Computed values

* Y2MnFeO6 in P21/c: r2SCAN (remark: not an altermagnet) spin polarisation of a current along its best direction 0.00 %, largest altermagnetic splitting 0.00 eV, mean altermagnetic splitting 0.000 eV
* NdCoSi in I41md: r2SCAN (remark: not an altermagnet, but too close in energy to one to be ranked) spin polarisation of a current along its best direction 0.00 %, largest altermagnetic splitting 0.00 eV, mean altermagnetic splitting 0.000 eV
* Mn2NiCu2 in P42/m: r2SCAN (remark: not an altermagnet) spin polarisation of a current along its best direction 0.00 %, largest altermagnetic splitting 0.00 eV, mean altermagnetic splitting 0.000 eV
* Li10Ni7Co3O20 in C2/m: r2SCAN+U (remark: not an altermagnet) spin polarisation of a current along its best direction 0.00 %, largest altermagnetic splitting 0.00 eV, mean altermagnetic splitting 0.000 eV
* V3O4 in Fmmm: r2SCAN+U (remark: not an altermagnet) spin polarisation of a current along its best direction 0.00 %, largest altermagnetic splitting 0.00 eV, mean altermagnetic splitting 0.000 eV
* MnNbO4 in I41md: r2SCAN+U spin polarisation of a current along its best direction 0.00 %, largest altermagnetic splitting 0.00 eV, mean altermagnetic splitting 0.000 eV, lead of the best altermagnetic order over the best other -47.7 meV per magnetic atom
* NiTeO4 in P21/c: r2SCAN+U spin polarisation of a current along its best direction 0.00 %, largest altermagnetic splitting 0.00 eV, mean altermagnetic splitting 0.000 eV, lead of the best altermagnetic order over the best other -4.9 meV per magnetic atom
* CrS in P63/mmc: r2SCAN spin polarisation of a current along its best direction 0.00 %, largest altermagnetic splitting 0.00 eV, mean altermagnetic splitting 0.000 eV, lead of the best altermagnetic order over the best other -170.3 meV per magnetic atom